MnLuKSe₃ (space group Cmcm, no. 63) by HSE06 => calculated Eg^dir 3.06 eV
SrBe₂P₂O₈ (space group P-3, no. 147) by r²SCAN => calculated Eg^dir 7.25 eV
InRbH₂ (space group Cmcm, no. 63) by r²SCAN => calculated Eg^dir 1.24 eV
RuCa₂O₄ (space group Pbca, no. 61) by HSE06 => calculated Eg^dir 2.08 eV
DyB3O6 (space group C2) by r²SCAN+rVV10 (remark: 4f levels left out) => calculated Eg^dir 5.74 eV
HfCa₂Te₄ (space group Cmmm, no. 65) by HSE06 => calculated Eg^dir 1.13 eV
KSi₂O₄Cl (space group R-3m, no. 166) by HSE06 => calculated Eg^dir 5.04 eV
Si2H6Cl (space group P1) by r²SCAN+D4 => calculated Eg^dir 3.21 eV
AgB₅S₈ (space group P-42m, no. 111) by r²SCAN => calculated Eg^dir 1.49 eV
CsCl (space group P-6m2, no. 187) by HSE06 => calculated Eg^dir 6.22 eV; vs experiment: CsCl (Pm-3m): band gap 8.1 eV
NiMg₂H₄ (space group I-42m, no. 121) by HSE06 => calculated Eg^dir 2.79 eV; vs experiment: NiMg2H4 (low-temperature monoclinic, C2/c): band gap 1.68 eV (powder, resistivity and reflection)
MoVO₅ (space group P4/nmm, no. 129) by r²SCAN+U => calculated Eg^dir 1.76 eV; vs experiment: MoVO5 (P4/n): optical gap 0.9 eV (direct allowed extrapolation, lower of two edges, photoacoustic spectroscopy)
NaB₂PO₆ (space group P2₁, no. 4) by r²SCAN => calculated Eg^dir 6.25 eV
CaSr₃Sb₂O₉ (space group P-3m1, no. 164) by r²SCANh => calculated Eg^dir 3.44 eV, calculated band gap in the presence of spin-orbit coupling 3.22 eV, ρ 5.59 g/cm^3, signed distance to the hull of all other phases (positive above) 42 meV/atom
BeF₂ (space group I-43m, no. 217) by HSE06 => calculated Eg^dir 10.45 eV
MoRhF₆ (space group R-3, no. 148) by r²SCAN+U => calculated Eg^dir 1.98 eV
Li12O5N2 (space group Pmmm) by r²SCAN => calculated Eg^dir 1.64 eV
TiBa₂O₄ (space group Fddd, no. 70) by HSE06 => calculated Eg^dir 5.26 eV
KTiO2F (space group P4/mmm) by r²SCAN+rVV10 => calculated Eg^dir 2.11 eV
RuNiLa₂O₆ (space group R-3, no. 148) by r²SCAN => calculated Eg^dir 0.57 eV
SrUO4 (space group R-3m) by HSE06 => calculated Eg^dir 3.90 eV
PbThF6 (space group I41/amd) by HSE06 => calculated Eg^dir 6.82 eV
Nb₂K₄S₁₁ (space group C2, no. 5) by HSE06 => calculated Eg^dir 2.46 eV
PtK₂S₂ (space group P-62m, no. 189) by r²SCAN+rVV10 => calculated Eg^dir 1.94 eV